Compound, Case, Method, Remark, Result
H_O (one H on an O site) in amorphous In-Ga-Zn oxide with In:Ga:Zn = 1:3:6, site-averaged value, DFT (r2SCAN), "a learned potential made the glass; not checked against measurements; leaves out levels buried in the valence band, so may be too shallow; some of its traps are shallow in r2SCAN, and may ionise in a larger cell", "occupied Kohn–Sham defect level relative to the CBM, q = -1 -0.42 eV"
V_O + 1H defect complex in a-InGaZnO4 (270 K/ps quench), site-averaged value, hybrid DFT (HSE06), "a learned potential made the glass; not checked against measurements; leaves out levels buried in the valence band, so may be too shallow; some of its traps are shallow in r2SCAN, and may ionise in a larger cell", "occupied Kohn–Sham defect level relative to the CBM, q = -1 -0.88 eV"
interstitial H in amorphous In-Ga-Zn oxide (In:Ga:Zn = 3:1:2), mean over sites, hybrid DFT (HSE06), "a learned potential made the glass; not checked against measurements; leaves out levels buried in the valence band, so may be too shallow; some of its traps are shallow in r2SCAN, and may ionise in a larger cell", "filled Kohn-Sham defect level relative to the conduction band minimum (charge -1, as a hydroxyl beside two trapped electrons) -0.57 eV"
an O vacancy holding one H in amorphous In-Ga-Zn oxide (In:Ga:Zn = 1:3:2), mean over sites, HSE06 (relaxed in HSE06), "a learned potential made the glass; not checked against measurements; leaves out levels buried in the valence band, so may be too shallow; some of its traps are shallow in r2SCAN, and may ionise in a larger cell", "occupied Kohn–Sham defect level relative to the CBM, q = -1 -1.29 eV"
an O vacancy holding one H in amorphous In-Ga-Zn oxide (In:Ga:Zn = 1:2:1), mean over sites, DFT (r2SCAN), "a learned potential made the glass; not checked against measurements; leaves out levels buried in the valence band, so may be too shallow; some of its traps are shallow in r2SCAN, and may ionise in a larger cell", "occupied Kohn–Sham defect level relative to the CBM, q = -1 -0.50 eV"
oxygen vacancy in 3:1:1 amorphous In-Ga-Zn oxide (In:Ga:Zn cation ratio), site-averaged value, hybrid DFT (HSE06), "a learned potential made the glass; probably too shallow; leaves out levels buried in the valence band, so may be too shallow; some of its traps are shallow in r2SCAN, and may ionise in a larger cell", "occupied Kohn–Sham defect level relative to the CBM, q = 0 -0.99 eV"
O vacancy holding one H in amorphous In-Zn oxide (In:Zn = 2:1), site-averaged value, DFT (r2SCAN), "a learned potential made the glass; not checked against measurements; leaves out levels buried in the valence band, so may be too shallow; some of its traps are shallow in r2SCAN, and may ionise in a larger cell", "occupied Kohn–Sham defect level relative to the CBM, q = -1 0.01 eV"
O vacancy holding one H in amorphous Ga-Zn oxide (Ga:Zn = 5:1), site-averaged value, DFT (r2SCAN), "a learned potential made the glass; not checked against measurements; leaves out levels buried in the valence band, so may be too shallow", "occupied Kohn–Sham defect level relative to the CBM, q = -1 -1.17 eV"
interstitial H in a non-crystalline In-Ga-Zn mixed oxide (In:Ga:Zn = 4:2:3 by moles of metal), site-averaged value, hybrid DFT (HSE06), "a learned potential made the glass; not checked against measurements; leaves out levels buried in the valence band, so may be too shallow; some of its traps are shallow in r2SCAN, and may ionise in a larger cell", "filled Kohn-Sham defect level relative to the conduction band minimum (charge -1, as a hydroxyl beside two trapped electrons) -0.70 eV"
interstitial H in a non-crystalline In-Ga-Zn mixed oxide (In:Ga:Zn = 1:1:4 by moles of metal), site-averaged value, hybrid DFT (HSE06), "a learned potential made the glass; not checked against measurements; leaves out levels buried in the valence band, so may be too shallow; some of its traps are shallow in r2SCAN, and may ionise in a larger cell", "filled Kohn-Sham defect level relative to the conduction band minimum (charge -1, as a hydroxyl beside two trapped electrons) -0.86 eV"